DFT results

DFT-LDA run on LaRu2Ge2 in I4/mmm, on the lattice of LaMn2Ge2 finished: electronic density of states near the Fermi level (within about 0.2 eV) = 0.671 states/eV per atom
GGA-PBEsol run on Sc2BiFeO6 in Cm, -2% biaxial strain in the (001) plane finished: calculated bandgap = 1.16 eV
HSE run on VSn2S6 in P-3m1 finished: largest on-site spin moment = 1.195 μ_B
WC run on L10 NiFe finished: electronic density of states near the Fermi level (within about 0.2 eV) = 0.641 states/eV per atom, Fermi-surface average of vF = 4.553 10⁵ m/s, DOS spin polarization near EF = -26.21 %, largest on-site spin moment = 2.542 μ_B; vs lab value: Fe0.5Ni0.5 (alloy, Fm-3m): ordered moment 2.54 μB (single crystal, for Fe, 300 K, disordered, neutron scattering)